Computed values

Y<sub>2</sub>Ru<sub>5</sub>InSi<sub>2</sub> in #127 was studied in DFT-r2SCAN, where its density of states at the Fermi energy equals 0.54 per eV per atom.